Simulation summary

Q: What does HSE06 give for Va(O)-mediated C(O) diffusion in B4 ZnO (path: the lowest for long-range travel, charge 0) (remark: a rival form or path lies close; not checked against measurements)?
A: The migration volume ΔVm = ∂Em/∂P is 4.6 Å3, the slope of migration energy vs. tensile biaxial strain in the (001) plane is 72 meV/%, the minimum strain derivative of the migration barrier over orientations, uniaxial stress along [100] (tensile strain positive) is -49 meV/% and the maximum strain derivative of the migration barrier over orientations, uniaxial stress along [100] (tensile strain positive) is 94 meV/%.

Task: estimate the HSE06 result for a carbon-on-silicon substitution (C(Si)) in beta-Si3N4 (space group P63/m) (charge -3, spin 1/2, about C1 symmetry, nucleus: Si with 4 N at 1.72 to 1.77 Å, 2.92 Å from the atom with the most spin) (remark: this charge is never the stable one; the isotropic part lacks core polarization).
Answer: isotropic part of the ²⁹Si hyperfine tensor -24.3 MHz and silicon-29 dipolar hyperfine coupling constant (A∥ − A_iso)/2 -2.36 MHz